- c-BN, C$_{B}$-H$_{i}$ associate, charge +1, spin 1/2, about C3v symmetry, nucleus: B with 4 N at 1.54 to 1.62 Å, 2.58 Å from the atom with the most spin, mean of 6 alike: DD-PBE0 on HSE06 geometries isotropic component of the boron-11 hyperfine interaction 3.51 MHz, ¹¹B anisotropic hyperfine constant b (A∥ = a + 2b) 1.16 MHz, nuclear quadrupole coupling constant of ¹¹B 0.79 MHz, spin-up minus spin-down electron count in the atom's Voronoi cell 0.006 electrons